Relaxed structures from a DFT study of S on Se's site in free-standing monolayer 2H-MoSe2

They can include metastable forms and reference structures, such as a clean host or a free molecule. Learned potentials proposed many of the starting structures, and made any amorphous part.

A slab (Mo36SSe71, charge -1, net moment 1 μB), relaxed in HSE06:
108
Lattice="19.6876 0 0 -9.8438 17.05 0 0 0 19" pbc="T T F"
Se 0.001 1.895 7.814
Se 3.284 1.893 7.868
Se 6.564 1.894 7.886
Se 9.844 1.896 7.889
Se 13.124 1.894 7.885
Se 16.405 1.893 7.868
Se -1.642 4.739 7.868
Se 1.642 4.739 7.868
Se 4.924 4.738 7.883
Se 8.203 4.736 7.89
Se 11.485 4.736 7.89
Se 14.765 4.738 7.883
Se -3.281 7.578 7.885
Se 0 7.584 7.88
Se 3.282 7.578 7.885
Se 6.564 7.578 7.89
Se 9.844 7.578 7.891
Se 13.124 7.578 7.89
Se -4.922 10.42 7.89
Se -1.641 10.42 7.888
Se 1.642 10.42 7.888
Se 4.923 10.42 7.89
Se 8.203 10.418 7.89
Se 11.486 10.418 7.89
Se -6.563 13.26 7.885
Se -3.279 13.26 7.888
Se 0 13.262 7.889
Se 3.28 13.26 7.888
Se 6.564 13.26 7.885
Se 9.844 13.26 7.883
Se -8.2 16.1 7.869
Se -4.917 16.101 7.88
Se -1.64 16.102 7.888
Se 1.64 16.102 7.888
Se 4.918 16.101 7.879
Se 8.201 16.1 7.869
Mo 0.001 0.028 9.499
Mo 3.279 0.002 9.517
Mo 6.561 0 9.532
Mo 9.844 0.001 9.536
Mo 13.128 0 9.532
Mo 16.41 0.002 9.517
Mo -1.616 2.827 9.498
Mo 1.617 2.828 9.499
Mo 4.916 2.841 9.527
Mo 8.202 2.841 9.536
Mo 11.486 2.841 9.536
Mo 14.773 2.84 9.527
Mo -3.277 5.678 9.527
Mo 0 5.68 9.517
Mo 3.278 5.678 9.527
Mo 6.561 5.682 9.535
Mo 9.844 5.683 9.538
Mo 13.127 5.682 9.535
Mo -4.92 8.523 9.536
Mo -1.64 8.523 9.532
Mo 1.641 8.523 9.532
Mo 4.921 8.523 9.536
Mo 8.204 8.525 9.538
Mo 11.485 8.525 9.538
Mo -6.563 11.368 9.536
Mo -3.281 11.367 9.536
Mo 0 11.367 9.536
Mo 3.282 11.367 9.536
Mo 6.564 11.369 9.536
Mo 9.844 11.369 9.535
Mo -8.206 14.213 9.527
Mo -4.923 14.209 9.532
Mo -1.64 14.208 9.536
Mo 1.641 14.208 9.536
Mo 4.924 14.209 9.532
Mo 8.207 14.214 9.527
S 0 1.895 10.986
Se 3.255 1.896 11.162
Se 6.554 1.894 11.179
Se 9.844 1.895 11.184
Se 13.134 1.894 11.178
Se 16.434 1.895 11.161
Se -1.629 4.712 11.161
Se 1.63 4.712 11.161
Se 4.915 4.733 11.177
Se 8.2 4.734 11.184
Se 11.488 4.734 11.184
Se 14.774 4.732 11.177
Se -3.276 7.569 11.179
Se 0 7.569 11.174
Se 3.277 7.569 11.178
Se 6.562 7.575 11.184
Se 9.844 7.578 11.186
Se 13.127 7.575 11.184
Se -4.922 10.42 11.183
Se -1.641 10.416 11.182
Se 1.642 10.416 11.182
Se 4.923 10.42 11.183
Se 8.203 10.421 11.184
Se 11.485 10.421 11.184
Se -6.568 13.268 11.179
Se -3.283 13.262 11.182
Se 0.001 13.262 11.183
Se 3.284 13.262 11.182
Se 6.569 13.268 11.179
Se 9.844 13.27 11.178
Se -8.216 16.124 11.161
Se -4.931 16.109 11.175
Se -1.644 16.104 11.182
Se 1.644 16.104 11.182
Se 4.931 16.108 11.174
Se 8.217 16.124 11.161
